DFT results

Formula, Space group, Method, Result
La2InGaSe5, Cmc21, r²SCAN+rVV10, E_above_hull 115 meV atom⁻¹; E_coh 4.56 eV per atom; ρ 5.63 g cm⁻³
Ag12Au3In, P4/mmm, r²SCAN, nearest-neighbour Ag–Au distance 2.89 Å; d_NN(Ag–Ag) 2.90 Å; nearest-neighbour Ag–In distance 2.92 Å